Computed values

We ran PET-OMat-S (machine-learned potential) on Cu$_{2}$SiSe$_{3}$ in No. 9 (ε$_{biax}$ = -0.8% in the (010) plane) and found that its volume per atom is 21.1 A^3/atom. We ran HSE on Sc$_{3}$GaAl$_{3}$N$_{7}$ (scandium gallium aluminum nitride) in No. 160 and found that its computed electronic band gap is 2.18 eV. When NbMo in R-3m is calculated with AM05, the density of states within about 0.2 eV of the Fermi energy is 0.893 states/eV per atom and the Fermi-surface average of v$_{F}$ is 5.829 10⁵ m/s. We ran HISS on Zr$_{3}$Pt$_{4}$As$_{4}$ (zirconium platinum arsenide) in No. 121 (in the unit cell of Zr$_{3}$Pt$_{4}$Sb$_{4}$) and found that its computed electronic band gap is 0.93 eV. When Nb2MoWPt2Al10 in Fmm2 (at 7.5 GPa) is calculated with r²SCAN, the density of states within about 0.4 eV of the Fermi energy is 0.399 states/eV per atom. When GaAlAg$_{2}$S$_{2}$Te$_{2}$ in No. 5 is calculated with evGW@r2SCAN, the computed electronic band gap is 2.11 eV. When C15 ZrMo2 in Fd-3m is calculated with r²SCAN, the incompressibility is 197 GPa. In experiments on it, the bulk modulus is 200.4 GPa (C15, sample with 5% Mo second phase, 0.7% porosity, ultrasonic velocities). When RbTlSc$_{2}$S$_{4}$ (rubidium thallium scandium sulfide) in No. 187 is calculated with PET-MAD-S 1.6+D3(BJ) (machine-learned potential), the enthalpy of formation is -1.91 eV per atom.